Crystal & Symmetry & System & Functional & Remark & Result & experiment \\
\hline
WPtPd & No. 44 & - & MACE-MPA-0 (machine-learned potential) & - & K$_0$ 296 GPa & - \\
Ni2Sn2Al & P-3m1 & - & r2SCAN-L & doubtful: it includes the strain energy of another functional's geometry & formation energy per atom -0.17 eV/atom & - \\
GdAlGa & No. 191 & m/n superlattice, m = 1, n = 1 & r²SCAN & - & volume per atom 21.1 Å^3/atom & - \\
SrCaMo$_2$O$_8$ & No. 2 & m/n superlattice, m = 2, n = 2 & MS-PBEl & - & conduction-band effective mass 2.73 m_e & - \\
RuSi2 & P4/mmm & - & DFT-LDA & - & formation energy per atom -0.45 eV/atom & RuSi2 (phase not stated): formation enthalpy -0.231 eV/atom (298 K) \\
V$_4$InGaC$_2$ & No. 164 & m/n superlattice, m = 2, n = 2 & MACE-MPA-0 (machine-learned potential) & - & formation energy per atom -0.46 eV/atom & - \\
SrCaIr2O6 & Amm2 & 1 + 1 superlattice & GGA-PBEsol & - & formation energy per atom -1.75 eV/atom & - \\
Ti$_2$Fe$_2$Ni$_2$GaAl & No. 115 & - & GGA-PBEsol & - & density of states N(E) averaged over approximately E$_F$ ± 0.4 eV 0.726 states/eV per atom; spin polarisation near the Fermi level 11.50 %; largest atomic spin magnetic moment 0.476 Bohr magnetons & - \\
Cu$_2$SnSTe$_2$ & No. 44 & - & r²SCAN & - & formation energy per atom -0.24 eV/atom & - \\
Li$_2$MnBr$_2$Cl$_2$ & No. 65 & m/n superlattice, m = 1, n = 1 & WC & doubtful & conduction-band effective mass 2.00 m_e & - \\
AgCuCdSnS$_4$ & No. 82 & - & GGA-PBEsol & - & volume per atom 22.2 Å^3/atom & - \\
AgIn$_3$Sb$_2$Se$_2$ & No. 115 & - & r2SCAN+rVV10 & doubtful: it includes the strain energy of another functional's geometry & formation energy per atom -0.31 eV/atom & - \\